Computed values

* LaPd4In8 (space group I4/mmm): r²SCAN electric field gradient (EFG) Vzz at lanthanum nuclei 5.73 ×10²¹ V/m², lanthanum electric field gradient (EFG) asymmetry parameter 0.00, magnitude of the La quadrupole coupling constant 28.5 MHz, highest pure quadrupole resonance frequency of lanthanum 6.12 MHz, electric field gradient (EFG) Vzz at palladium nuclei -4.34 ×10²¹ V/m², palladium electric field gradient (EFG) asymmetry parameter 0.14
* Ba2 Mo1 O6 Sr1 (space group P2_1/c, No. 14): HSE06 calculated band gap Eg 3.6 eV
* Cd1 F9 K3 Mg2 (space group P-3m1, No. 164): r²SCAN minimum Mg–F interatomic distance 1.97 Å, minimum Cd–F interatomic distance 2.19 Å, minimum K–F interatomic distance 2.87 Å
* RbLuCdSe3 (space group Cmcm): r2SCAN+rVV10 volume per atom 29 Å³ per atom
* Au1 Cr1 S4 (space group P2/m, No. 10): r²SCAN maximum spin moment within an atomic sphere 2.73 μB
* Mn3 O6 Sr1 (space group Cc, No. 9): r2SCAN+U E_form -2.2 eV per atom
* Ga1 Mn2 Ru3 (space group Cmmm, No. 65): r²SCAN Ga 4p orbital occupancy per atom 2.3, Ga 4p-band center vs. EF (occupied states) -3.65 eV
* Bi1 In1 Pd2 Ti2 (space group I-42d, No. 122): r2SCAN shifted to the HSE06 gap refractive index for 589 nm light polarised normal to the c axis 4.39, refractive index nc at 589 nm 4.44
* RbIn2PuBr6 (space group R3): r2SCAN+U onset of opposite-spin states below the top of the valence band 0.14 eV, absolute difference between majority- and minority-spin CBM energies 1.70 eV
* Al1 Mg1 Rb1 Sb2 (space group C2/m, No. 12): r2SCAN+rVV10 electron mass parallel to the b-axis 0.10 mₑ, conduction-band effective mass at 2° from [10−1] 1.5 mₑ, conduction-band effective mass at 18° from [101] 3.6 mₑ
* Au1 Ca1 Pd1 Y1 (space group Amm2, No. 38): r²SCAN reflectivity at 450 nm 46 %, reflectivity at 550 nm 56 %, reflectivity at 633 nm 49 %, reflectivity at 650 nm 51 %
* Ag1 Al3 Ca1 (space group Cmcm, No. 63): r²SCAN elastic modulus c44 38.0 GPa, elastic modulus c55 36.9 GPa, elastic modulus c66 41.7 GPa
* ordered LiInSe1.5S0.5 (space group C2, No. 5): r2SCAN+rVV10 sulfur 3p band centre (filled states only, valence band top at zero) -1.93 eV
* Cs1 F9 O2 W2 (space group P2/c, No. 13): r²SCAN calculated band gap Eg 5.0 eV
* F1 Ge1 O4 P1 (space group Pnma, No. 62): r²SCAN band-gap shift per unit pressure 74.6 meV/GPa, calculated band gap volume deformation potential -6.42 eV, calculated direct-gap volume deformation potential aV -6.42 eV, hydrostatic bulk modulus 86.0 GPa
* Eu1 O6 Ra2 W1 (space group Fm-3m, No. 225): r²SCAN europium site moment 6.45 μB, tungsten site moment 0.14 μB
* Ga1 Pd8 Te2 (space group Immm, No. 71): r²SCAN E_form -0.3 eV per atom
* LaYIrO6 (space group P-31c): r²SCAN mean Bader charge on lanthanum atoms 2.26 e, mean Bader charge on yttrium atoms 2.24 e, mean Bader charge on iridium atoms 2.29 e, mean Bader charge on oxygen atoms -1.13 e
* Ga2 Mg1 Pt9 (space group P4/mmm, No. 123): r²SCAN Pt 5d partial density of states at the Fermi level per eV per Pt atom 0.81, Ga 4s partial density of states at the Fermi level per eV per Ga atom 0.11, Ga 4p partial density of states at the Fermi level per eV per Ga atom 0.11
* Cr1 Nb1 Ni1 (space group Amm2, No. 38): r²SCAN Nb 4d orbital occupancy per atom 4.3, Nb 4d-band center vs. EF (occupied states) -2.26 eV, Cr 3d orbital occupancy per atom 5.1, Cr 3d-band center vs. EF (occupied states) -2.15 eV, Ni 3d orbital occupancy per atom 8.7, Ni 3d-band center vs. EF (occupied states) -2.47 eV
* As1 Mn1 O6 Sr1 (space group P312, No. 149): r2SCAN+U real part of the dielectric constant at a wavelength of 633 nm 3.0, imaginary part of the dielectric constant at a wavelength of 633 nm 0.29
* C14H26CdN2O12 (space group P-1, No. 2): r2SCAN+rVV10 volume per atom 9 Å³ per atom
* Br2 Se1 Y2 (space group R-3m, No. 166): r2SCAN+rVV10 E_form -2.0 eV per atom
* Rb2AlPu3O12 (space group C2/m): r2SCAN+U E_form -2.5 eV per atom
* Au1 La1 Pd1 Sn2 (space group P2_1/m, No. 11): r²SCAN avg. Bader vol. (La) 23.9 Å³, avg. Bader vol. (Pd) 23.1 Å³, avg. Bader vol. (Au) 25.0 Å³, avg. Bader vol. (Sn) 22.6 Å³
* high-temperature LiTa3O8 (space group Pmma, No. 51): r²SCAN b-axis hole mass mh,b 1.7 mₑ, hole effective mass along [100] 16 mₑ
* Ba3 O9 Pa1 Pu2 (space group C2/m, No. 12): r²SCAN minimum Pa–O interatomic distance 2.16 Å, minimum Pu–O interatomic distance 2.19 Å, minimum Ba–O interatomic distance 2.78 Å
* Al1 Nb2 Ni3 (space group P6_3/mmc, No. 194): r²SCAN mean Bader charge on niobium atoms 0.86 e, mean Bader charge on nickel atoms -1.09 e, mean Bader charge on aluminum atoms 1.54 e
* YAu4Al3 (space group P4/mmm): r²SCAN (ρλ)_max (worst transport axis) 14.8 ×10⁻¹⁶ Ω m²
* Mo1 Pd2 Ti3 (space group Cmmm, No. 65): r²SCAN intraband plasma frequency 3.43 eV, rms electron group velocity at EF 2.79 ×10⁵ m/s, ρλ 12.6 ×10⁻¹⁶ Ω m², smallest principal plasma frequency 3.28 eV, largest principal plasma frequency 3.69 eV, resistivity × MFP along the best axis 11.6 ×10⁻¹⁶ Ω m²
* As4 Ge2 Sr3 (space group P2_1/c, No. 14): r2SCAN + spin-orbit coupling valence-band spin splitting Δv 0.00 meV, k-linear spin-splitting coefficient of the valence band 0.00 eV Å, conduction-band spin splitting Δc 0.00 meV, SOC-induced spin-splitting parameter α (conduction band) 0.00 eV Å
* rubidium fluorosulfite (space group P2_1/m, No. 11): r²SCAN band-gap shift per unit pressure -71.9 meV/GPa, calculated band gap volume deformation potential 1.23 eV, calculated direct-gap volume deformation potential aV 1.23 eV, hydrostatic bulk modulus 17.2 GPa